YInS3 (P21/m) | r2SCAN meta-GGA | theoretical density: 3.58 g cm⁻³ | decomposition energy (negative if stable): 52 meV per atom | crystal binding energy relative to isolated atoms: 4.61 eV per atom
Na3Ba2Si2 (C2/m) | r2SCAN meta-GGA (remark: the magnetic order is undecided) | largest atom-resolved magnetic moment: 0.02 μ_B | saturation magnetic polarisation Js: 0.01 T | magnitude of the spin polarisation of the Fermi-level density of states: 7 %
YMoN2 (C2/m) | r2SCAN meta-GGA | modulus of rigidity: 150 GPa | Young's modulus: 373 GPa
MgPt5P (P4/mmm) | r2SCAN meta-GGA | TDDFT absorption depth at 30.4 nm: 11.1 nm | TDDFT absorption depth at 58.4 nm: 6.1 nm | TDDFT reflectance at 30.4 nm: 2.15 % | TDDFT reflectance at 58.4 nm: 17.3 %
ordered MgGeAs1.5P0.5 (C2), temperature: 600, bands: hse06, carriers: holes, doping: 19 | perturbation theory (r2SCAN) | AMSET input high-frequency relative permittivity: 9.6
zircon-type scandium vanadate (I41/amd) | r2SCAN meta-GGA | formation energy: -3.15 eV per atom
germanium diselenide (I-42d) | Boltzmann equation in r2SCAN | fraction of the phonon thermal conductivity carried by interband tunneling at 300 K (r2SCAN BTE): 1.83 % | ratio of largest to smallest principal lattice thermal conductivity at 300 K from the phonon Boltzmann equation at the r²SCAN level: 1.34 | lattice contribution to the thermal conductivity along the least conducting axis at 300 K, calculated by solving the BTE with the r²SCAN functional: 3.42 W/mK | average frequency-normalised phonon linewidth at 300 K (Boltzmann transport, r2SCAN): 0.91 % | BTE-calculated mean phonon thermal conductivity κph at 300 K using the r²SCAN functional: 3.80 W/mK
ZnAlAsS (R3m) | r2SCANh | magnetic moment: 0.00 μB/atom